Computed values

1. MgLa2MnO6 in R-3, (11-20) surface, 5.5 Å film: PBEsol γ_surf 1.18 J/m^2